When MgRh₂S₄ (Fd3̄m) (constrained to the MnRh₂S₄ lattice) is calculated with PET-OMat-S (machine-learned potential), the incompressibility is 113 GPa. When FeInRuTa (F4̄3m) is calculated with DFT-PBEsol, the incompressibility is 232 GPa. When SbTeU (P4/nmm) is calculated with DFT (r2SCAN), the incompressibility is 63 GPa. We ran PET-OMat-S (machine-learned potential) on CoPt₃ (Cmmm) and found that its incompressibility is 217 GPa.